Calculated properties

Calculations on Si substituting for La adjacent to a vacant O site in hexagonal lanthana (P-3m1) (net charge +3, on 6-fold O (O–La distance 2.73 Å) and 4-fold O (O–La distances 2.37 to 2.45 Å) sites) with r²SCAN yield a Bader effective charge of an individual La atom at a distance of 3.5 Å from the defect center of 2.10 e, a Bader effective charge of an individual La atom at a distance of 3.6 Å from the defect center of 2.08 e, a Bader effective charge of an individual O atom at a distance of 3.8 Å from the defect center of -1.37 e, a Bader effective charge of an individual La atom at a distance of 3.9 Å from the defect center of 2.10 e, a Bader effective charge of an individual O atom at a distance of 4.3 Å from the defect center of -1.37 e and a Bader effective charge of an individual O atom at a distance of 4.5 Å from the defect center of -1.55 e.